First-principles data

α-cristobalite SiO2(101) with 4.9 single silanols per nm², tetrakis(ethylmethylamido)hafnium adsorbed, 1.63 nm² cell
functional: r²SCAN+rVV10
remark: not checked against measurements
molecular adsorption energy, E(surface + molecule) − E(surface) − E(molecule): -1.17 eV

bare amorphous HfO2, bis(ethylcyclopentadienyl)ruthenium adsorbed on a full inhibitor layer of (dimethylamino)trimethylsilane (bound by SiMe3(NMe2) → SiC3H9* + C2H6N*; 0.8 per nm²), 1.19 nm² cell
functional: rev-vdW-DF2//r²SCAN+rVV10
remark: not checked against measurements; one patch of a glass that a learned potential made
molecular adsorption energy, E(surface + molecule) − E(surface) − E(molecule): -0.93 eV

bare W(110), W(CO)6 adsorbed on a full inhibitor layer of butanethiol (bound by BuSH → C4H9S* + ½ H2; 6.1 per nm²), less one molecule per cell,, 1.48 nm² cell
functional: optB88-vdW//r²SCAN+rVV10
remark: not checked against measurements; the reference layer relaxed to a lower form
molecular adsorption energy, E(surface + molecule) − E(surface) − E(molecule): -0.73 eV

bare TiN(100) slab, diethylzinc adsorbed on a full inhibitor layer of butanethiol (bound by BuSH → C4H9S* + ½ H2; 5.6 per nm²), less one molecule per cell,, slab cell with a surface area of 1.78 nm²
functional: optB88-vdW//r²SCAN+rVV10
remark: not checked against measurements; the reference layer relaxed to a lower form
molecular adsorption energy, E(surface + molecule) − E(surface) − E(molecule): -0.64 eV

bare ruthenium(0001), H2O adsorbed on a full inhibitor layer of butyl(dimethylamino)dimethylsilane (bound by SiMe2(nBu)(NMe2) → SiC8H20N* + ½ H2; 1.9 per nm²), slab cell with a surface area of 1.57 nm²
functional: optB88-vdW//r²SCAN+rVV10
remark: r2SCAN+rVV10 missed its lab check on layers' densities and losses
molecular adsorption energy, E(surface + molecule) − E(surface) − E(molecule): -0.32 eV